Computed values

formula, symmetry, method, density of states within about 0.4 eV of the Fermi energy [states/eV per atom], spin polarization near the Fermi level [%], largest atomic spin magnetic moment [μB]
Zr₂VSe₆, No. 148, PBEsol, 0.475, 67.29, 1.191